Formula & Symmetry & Case & experiment & Theory & Computed band gap [eV] \\
\hline
AlGaN₂ & P3m1, trigonal & (0001) biaxial strain, ε = +1% & - & GW (G₀W₀@PBE) & 4.22 \\
Nb2AsP & Imm2 & +1.5% uniaxial strain along [001], other dimensions held & - & DFT-PBEsol & 0.00 \\
h-boron nitride & - & uniaxial [11̄00] strain of -2% & unstrained BN (hexagonal, P63/mmc): band gap = 6.4 eV (approximate) & rev-vdW-DF2 & 3.54 \\
scandium pyrogermanate & C2/c, monoclinic & - & - & DFT-PBE & 4.16 \\